{"compound": "NaSrCaGeN₃ (001) surface", "space_group": "C2/m", "method": "r²SCAN", "remark": "perhaps lowered by a distortion", "surface formation energy [J/m2]": 0.86}
{"compound": "platinum tin sulfide (PtSn₃S₈)", "space_group": "P2/m", "method": "HSE06+D3", "average volume per atom [Å³/atom]": 20.9}